Simulation summary

## 2H-AlN, Li incorporated on the Al sublattice next to Ge incorporated on the Al sublattice (LiAl–GeAl), charge +1, spin 1, about C1 symmetry, nucleus: Al with 4 N at 1.87 to 1.90 Å, 4.62 Å from the atom with the most spin
HSE06 results
remark: the ground state is unsure; the isotropic part lacks core polarization
isotropic ²⁷Al hyperfine coupling a: -13.0 MHz
axial ²⁷Al hyperfine coupling b (A∥ = a + 2b): 0.51 MHz

## corundum (Al₂O₃), Ge incorporated on the Al sublattice next to C incorporated on the Al sublattice (GeAl–CAl), charge +1, spin 1/2, about C3 symmetry, nucleus: Al with 6 O at 1.84 to 1.97 Å, 2.84 Å from the atom with the most spin, mean of 3 alike
r²SCAN on HSE06 geometries results
remark: the isotropic part lacks core polarization
isotropic ²⁷Al hyperfine coupling a: 2.49 MHz
axial ²⁷Al hyperfine coupling b (A∥ = a + 2b): 0.96 MHz